First-principles data

1. TiSnO4 in I-4m2, (100) surface, 7.6 Å film: r2SCAN E_vac − E_CBM 3.99 eV
2. diarsenic triselenide in C2/m, free-standing 2D crystal, 1-layer slab: PBE+D3(BJ) E_vac − E_CBM 4.33 eV